## In1 Pd2 Zn1 in #123, substitutional Hg impurity at the In site, substitution level 1/8
r²SCAN results
density of states within about 0.4 eV of the Fermi level: 0.360 states/eV per atom

## A15 Nb3Bi, substitutional Pb impurity at the Bi site, substitution level 1/8
GGA-PBEsol results
density of states within about 0.4 eV of the Fermi level: 0.791 states/eV per atom